- H1 Li1 Nb2 O6 (R3, No. 146), at 3 GPa: PBE0@PBE computed band gap 5.57 eV
- As1 Ga5 P3 Sb1 (Cm, No. 8): PET-OMAD-S (machine-learned potential) θ_D from elastic constants 325.6 K